Computed values

According to r²SCAN-D4//ωB97X-D3(BJ), the gas-phase dissociative electron attachment e⁻ + MoCl3(OiPr) → MoCl3⁻ + OiPr (remark: not checked against measurements) has a thermochemical threshold energy at 0 K of 1.18 eV.
At the DFT (PBEsol) level, polar orthorhombic (Pca21) ZrO2 with La on 12.5% of the cation sites and compensating vacancies on 3.12% of the O sites, with the dopants clustered on neighbouring sites (stress-free, Zr28La4O62 cell) (remark: not checked against measurements; the polar phase is strongly distorted) shows a mean optical permittivity of 5.38.
According to PBEsol on rescaled r²SCAN geometries, an isolated [110] nanowire with a diameter of 1 nm, made of CoSi in P213, No. 198 (wire stoichiometry Co23Si23, 46 atoms in the 1D unit cell) (remark: this method missed its lab check on elements' work functions) has a work function of 4.67 eV.
At the optB88-vdW//rev-vdW-DF2 level, C2* decomposition to 2 C* over ruthenium (10-15) (remark: the same calculation in rev-vdW-DF2 missed its lab check) shows an activation barrier from the adsorbed reactant of 1.71 eV.